Calculated properties

## monoclinic CoGe2Ni7Si2 (space group Pm, No. 6), point defect Ga_Si (next to 10 Ni), 1 out of 4
PBEsol results
DOS within ~0.4 eV of E_F: 0.491 states/eV per atom

## hexagonal N2SiSnTi4 (space group P-6m2, No. 187), point defect As_N, 1 out of 8
HISS results
DOS within ~0.4 eV of E_F: 0.428 states/eV per atom